Crystal & Method & Remark & Thermochemical threshold energy at 0 K [eV] \\
\hline
the gas-phase ion-pair formation e⁻ + PtMe3(OH) → PtMe2(OH)⁻ + CH3⁺ + e⁻ & ωB97M-V//ωB97X-D3(BJ) & not checked against measurements & 9.56 \\
gas-phase dissociative electron attachment e⁻ + Al(tBu) → Al + tBu⁻ & r2SCAN-D4//ωB97X-D3(BJ) & not checked against measurements & 2.37 \\
the gas-phase dissociative ionization e⁻ + ScCl2(SH) → ScCl(SH)⁺ + Cl + 2 e⁻ & CCSD(T)//ωB97X-D3(BJ) & not checked against measurements & 12.17 \\
gas-phase dissociative electron attachment e⁻ + Ti(OtBu)3 → Ti(OtBu)2 + OtBu⁻ & PBE0-D3(BJ)//ωB97X-D3(BJ) & not checked against measurements & 2.96 \\